Calculated properties

We ran SevenNet-0 (machine-learned potential) on KBiSTe [R3m, No. 160] (remark: without LO-TO splitting) and found that its top zone-centre optical mode is 190 1/cm.
We ran r²SCAN on ScInGaAlAs4 [Pm, No. 6] and found that its atomic volume is 25.6 Å^3/atom.
We ran SevenNet-0 (machine-learned potential) on SrTi2ZrO6 [P4/mmm, No. 123] (remark: without LO-TO splitting) and found that its top zone-centre optical mode is 737 1/cm.
When CaLaAuSSe2 [Cmcm, No. 63] is calculated with r²SCAN, the theoretical lowest direct band-gap energy E_dir is 1.480 eV.
We ran HSE on Ti4MgSiC2 [P-6m2, No. 187] and found that its atomic volume is 13.9 Å^3/atom.
When PbHgSeTe [P2/m] is calculated with vdW-DF2, the formation energy from the elements is -0.30 eV atom⁻¹.
We ran M06-SX on Rb2CsNbO4 [I-42m, No. 121] and found that its theoretical band gap is 5.03 eV.
When Ti4C5 [I4/m] is calculated with GGA-PBEsol, the atomic volume is 10.9 Å^3/atom.